First-principles data

| Crystal | Space group | Case | Theory | Remark | Result |
|---|---|---|---|---|---|
| V5Tl | Cmmm | - | HSE06 | - | mean density of states in a window of roughly ±0.4 eV centred on EF 0.520 states/eV per atom |
| Nb2Pt9Al | P4/mmm | Zn(Pt) (site 3 of 4), 1 out of 18 | r2SCAN+D3(BJ) | - | mean density of states in a window of roughly ±0.4 eV centred on EF 0.712 states/eV per atom |
| ZrPt2Se4Te2 | P3m1 | neutral V(Zr), calculated in a cell of 36 atoms | HSE06+D3(BJ) | - | mean density of states in a window of roughly ±0.4 eV centred on EF 0.137 states/eV per atom |
| Ta3Mo5 | Im-3m | - | SOGGA | - | mean density of states in a window of roughly ±0.4 eV centred on EF 0.550 states/eV per atom |
| ordered Sr0.25Ca0.75Ag | Pmm2 | neutral V(Ag) (next to 2 Ag, 5 Ca and 2 Sr), calculated in a cell of 32 atoms | HSE06 | - | mean density of states in a window of roughly ±0.4 eV centred on EF 0.488 states/eV per atom |
| CaRhZn2 | Cmcm | - | HSE06 | - | mean density of states in a window of roughly ±0.4 eV centred on EF 0.354 states/eV per atom |
| tetragonal yttrium dicarbide | I4/mmm | Cl(C), 1 out of 16 | HSE06 | - | mean density of states in a window of roughly ±0.4 eV centred on EF 0.203 states/eV per atom |
| Y5Ir2Sb | I4/mcm | La(Y) (3-fold site), doped with 5% lanthanum | HSE06 | - | mean density of states in a window of roughly ±0.4 eV centred on EF 0.668 states/eV per atom |
| La5As4S | Fmmm | Al(As) (site 1 of 2), 1 out of 12 | HSE06 | - | mean density of states in a window of roughly ±0.4 eV centred on EF 0.223 states/eV per atom |
| ordered PtS0.6SeTe0.4 | P3m1 | Bi(Se) (site 5 of 5), doped with 20% bismuth | HSE06+D3(BJ) | - | mean density of states in a window of roughly ±0.4 eV centred on EF 0.178 states/eV per atom |
| Ti3Co4Ni2Al3 | P4mm | - | r2SCAN | doubtful | mean density of states in a window of roughly ±0.4 eV centred on EF 0.604 states/eV per atom; degree of spin polarisation around EF 14.34 %; largest on-site spin moment 1.439 μB |
| Fe2SnBiO6 | R3 | Co substituting for Fe (3-fold site), 1 in 8 | PBEsol | not the ground state | mean density of states in a window of roughly ±0.4 eV centred on EF 0.538 states/eV per atom; degree of spin polarisation around EF -87.50 %; net magnetic moment of the simulation cell (spin only) 35 μB; largest on-site spin moment 3.678 μB |
| Y3Zn4Al7 | P-1 | - | PBEsol | - | mean density of states in a window of roughly ±0.4 eV centred on EF 0.363 states/eV per atom |
| AgInSn | P2/m | neutral In(Sn), calculated in a cell of 24 atoms | optB88-vdW | - | mean density of states in a window of roughly ±0.4 eV centred on EF 0.377 states/eV per atom |
| TaRhCo2 | P4/mmm | Ni(Rh), doped with 25% nickel | PBEsol | doubtful: the average over energy may be far from the value at the Fermi level itself, and can even change the other way | mean density of states in a window of roughly ±0.4 eV centred on EF 0.938 states/eV per atom |
| FePt4Ni3 | I4/mmm | neutral Pt(Fe), calculated in a cell of 32 atoms | WC | - | mean density of states in a window of roughly ±0.4 eV centred on EF 1.246 states/eV per atom; degree of spin polarisation around EF -35.45 %; net magnetic moment of the simulation cell (spin only) 23.76 μB; largest on-site spin moment 3.212 μB |
| TaNbMoMn | F-43m | neutral V(Mn), calculated in a cell of 32 atoms | r2SCAN | - | mean density of states in a window of roughly ±0.4 eV centred on EF 0.734 states/eV per atom |
| UV2O6 | P-31m | Nb(V), doped with 25% niobium | MVS | doubtful | mean density of states in a window of roughly ±0.4 eV centred on EF 0.726 states/eV per atom; degree of spin polarisation around EF 24.26 %; net magnetic moment of the simulation cell (spin only) 0.862 μB; largest on-site spin moment 1.592 μB |
| Zr2CrIr2CuAl2 | P-4m2 | - | PBEsol | - | mean density of states in a window of roughly ±0.4 eV centred on EF 0.503 states/eV per atom; degree of spin polarisation around EF -35.00 %; largest on-site spin moment 1.779 μB |
| Mo3VS6Se2 | Cm | - | LDA | - | mean density of states in a window of roughly ±0.4 eV centred on EF 0.353 states/eV per atom |
| G-phase Ti6Ni7Al16 | - | neutral Ni(Ti), calculated in a cell of 29 atoms | LDA | - | mean density of states in a window of roughly ±0.4 eV centred on EF 0.525 states/eV per atom |
| Y3IrPtAgIn3 | P3 | - | HSE06 | - | mean density of states in a window of roughly ±0.4 eV centred on EF 0.450 states/eV per atom |
| scandium monoxide | P6_3/mmc | Cl(O), 1 out of 18 | MS-B86bl | - | mean density of states in a window of roughly ±0.4 eV centred on EF 0.335 states/eV per atom |
| HfZrMnFe | F-43m | neutral Zr(Hf), calculated in a cell of 32 atoms | rMS-RPBEl | - | mean density of states in a window of roughly ±0.4 eV centred on EF 0.846 states/eV per atom; net magnetic moment of the simulation cell (spin only) 0.000 μB; largest on-site spin moment 0.000 μB |
| AgTeCl3F3 | Fmm2 | - | r2SCAN | - | mean density of states in a window of roughly ±0.4 eV centred on EF 0.169 states/eV per atom |
| AuBi | P6_3/mmc | - | vdW-DF-cx | - | mean density of states in a window of roughly ±0.4 eV centred on EF 0.407 states/eV per atom |
| HfTiMoCo | F-43m | Ru(Co), 1 out of 8 | r2SCAN | - | mean density of states in a window of roughly ±0.4 eV centred on EF 0.907 states/eV per atom |
| IrRhZnGa | F-43m | - | r2SCAN+SOC | - | mean density of states in a window of roughly ±0.4 eV centred on EF 0.268 states/eV per atom |
| ordered Hf0.5Ti0.5NiCuIn | P-4m2 | - | PBEsol | - | mean density of states in a window of roughly ±0.4 eV centred on EF 0.483 states/eV per atom |
| TiRhCu2 | P4/mmm | neutral Rh(Ti), calculated in a cell of 32 atoms | WC | - | mean density of states in a window of roughly ±0.4 eV centred on EF 0.840 states/eV per atom |
| ordered NbMnRuAl0.5Ga0.5 | P-4m2 | - | r2SCAN | - | mean density of states in a window of roughly ±0.4 eV centred on EF 0.638 states/eV per atom; degree of spin polarisation around EF -90.22 %; largest on-site spin moment 1.262 μB |
| La4PTe3 | C2/m | - | r2SCAN | - | mean density of states in a window of roughly ±0.4 eV centred on EF 0.530 states/eV per atom |